Simulation summary

formula; case; functional; remark; result
uncovered cubic TaN(100) in a distorted form; reaction Hf(NMe2)4 → Hf(NMe2)3* + NMe2* (Hf(NMe2)4 = tetrakis(dimethylamido)hafnium), 1.54 nm² supercell; r2SCAN+rVV10; "a structure isn't fully relaxed; the ideal slab's distortion is peculiar to this cell"; "atoms-in-molecules (AIM) charge of the reacting Ta atom at the transition state 1.72 e; atoms-in-molecules (AIM) charge of the reacting Hf atom at the transition state 2.21 e"
pristine W(110); "reaction TaCl5 → TaCl4* + Cl* at a full inhibitor layer of aniline (bound by aniline → C6H6N* + ½ H2; 2.7 per nm²), less one molecule per cell,, 1.48 nm² supercell"; r2SCAN+rVV10; -; "atoms-in-molecules (AIM) charge of the reacting Ta atom at the transition state 1.75 e; atoms-in-molecules (AIM) charge of the reacting Cl atom at the transition state -0.64 e"
a-Ta2O5 (4.7 OH/nm²); reaction MoCp2H2 → MoH(C5H5)2* + H* (MoCp2H2 = bis(cyclopentadienyl)dihydridomolybdenum), 1.27 nm² supercell; r2SCAN+rVV10; "one patch of a glass that a learned potential made; the slab has a lower form"; "atoms-in-molecules (AIM) charge of the reacting Ta atom at the transition state 2.84 e; atoms-in-molecules (AIM) charge of the reacting O atom at the transition state -1.20 e; atoms-in-molecules (AIM) charge of the reacting Mo atom at the transition state 1.47 e; atoms-in-molecules (AIM) charge of the reacting H atom at the transition state -0.40 e"